At the PBEsol level, rhombohedral Ca₂LaTaO₆ (R3̄, No. 148) (remark: without LO-TO splitting) shows a highest zone-center phonon of 752 cm-1.